First-principles data

* methyl-terminated amorphous SiO2 with residual OH (2.8 Si-CH3 and 1.4 OH per nm²), a model of SiOCH, reaction OH* + AcOH → OAc* + H2O (AcOH = acetic acid), lateral cell area: 1.45 nm²: HSE06-D3(BJ)//r2SCAN+rVV10 (remark: r2SCAN+rVV10 missed its lab check on barriers; a lower, reacted state exists; one patch of a glass that a learned potential made; the slab may have a lower form) activation barrier (from the adsorbed state) 0.91 eV
* H-saturated Si(100)-(2×1) dimer surface, one H per dimer atom, reaction Si-H* + Ir(acac)3 → Si-Ir(acac)2* + Hacac (ligand exchange on a hydrogen-ended surface), 1.18 nm² slab cell: HSE06-D3(BJ)//r2SCAN+rVV10 (remark: not checked against measurements; crowded by its periodic images) activation barrier (from the adsorbed state) 1.92 eV, reverse barrier (from the adsorbed products) 1.53 eV, overall barrier (largest rise from any state to a later one, desorption included) 1.92 eV